compound	symmetry	method	result
Ba2HgAsSb	P21/m	DFT-r2SCAN	average distance between each As atom and its closest neighbour 2.571 Å
GaAlB2As4	Pm	DFT-HSE06	average distance between each As atom and its closest neighbour 2.145 Å
InGa2BAsP3	Cm	DFT-r2SCAN	average distance between each As atom and its closest neighbour 2.071 Å; average distance between each P atom and its closest neighbour 2.187 Å
ordered TaAs0.25P1.75	P1	DFT-r2SCAN	average distance between each As atom and its closest neighbour 2.283 Å